Calculated properties

When monoclinic Li2Co2(SO4)3 in C2, #5 (element: Li) is calculated with r2SCAN+U, the E_hull after complete Li extraction is 47 meV/atom.